Calculated properties

[PBEsol] zirconium monosulfide (ZrS) in I4_1md: calculated energy of the lowest unoccupied state relative to the highest occupied state = 0.000 eV
[LDA] Cd2InAl3O8 in Cm, Ag substituting for Cd (site 2 of 2), 1 in 4: calculated energy of the lowest unoccupied state relative to the highest occupied state = 0.119 eV
[r²SCAN] HfCrRuAl in F-43m, neutral Hf-on-Ru antisite, 32-atom cell (remark: doubtful: the moment doesn't fit the electron count, so bands are partly filled on this k-mesh): calculated energy of the lowest unoccupied state relative to the highest occupied state = 0.000 eV, calculated maximum gap around the Fermi energy = 0.203 eV
[optB88-vdW] Ga4SnSb2Te in I-42m, Bi replacing Te, 1 of 4 replaced: calculated energy of the lowest unoccupied state relative to the highest occupied state = 0.000 eV
[MVS] trigonal Se in P3121, Cu substituting for Se, 11.1% Cu: calculated energy of the lowest unoccupied state relative to the highest occupied state = 0.000 eV
[DSH] Sr2OBr2 in Ibam, P replacing O, 1 of 6 replaced: calculated energy of the lowest unoccupied state relative to the highest occupied state = 2.898 eV, net spin magnetisation per cell = 1 μ_B
[HISS] TiMo3Se4Te4 in P3m1: calculated energy of the lowest unoccupied state relative to the highest occupied state = 0.000 eV
[WC] Ge3SSeTe in Cm, Sb replacing Se, 1 of 4 replaced: calculated energy of the lowest unoccupied state relative to the highest occupied state = 0.000 eV
[PBEsol] tin silicide (Sn3Si11) in I-4m2: calculated energy of the lowest unoccupied state relative to the highest occupied state = 0.000 eV
[HSE06+D3(BJ)] Cu2PtC6N8H6 in P-3m1, neutral missing H atom, 69-atom supercell: calculated energy of the lowest unoccupied state relative to the highest occupied state = 2.610 eV, net spin magnetisation per cell = 1 μ_B, maximum local spin moment = 0.473 μ_B
[HSE06] 3R beta-CuCNS in R3m, Sb substituting for C, 1 in 8: calculated energy of the lowest unoccupied state relative to the highest occupied state = 1.237 eV, net spin magnetisation per cell = 1 μ_B, maximum local spin moment = 0.599 μ_B
[LDA] Sn2Sb2Se5 in P-3m1 (remark: doubtful: the k-points may have missed a band edge, or a crossing of bands): calculated energy of the lowest unoccupied state relative to the highest occupied state = 0.146 eV